Compound	Case	Method	Hirshfeld partial charge on selenium [e]	Hirshfeld charge of the methyl ligand [e]	Hirshfeld charge on the C6H5 group [e]	Hirshfeld spin density on Se	Methyl Hirshfeld spin population	Phenyl ligand spin population (Hirshfeld)
gaseous SeMePh⁺	doublet, cation of: methyl(phenyl)selenium	ωB97X-D3(BJ)	0.42	0.17	0.41	0.57	0.05	0.38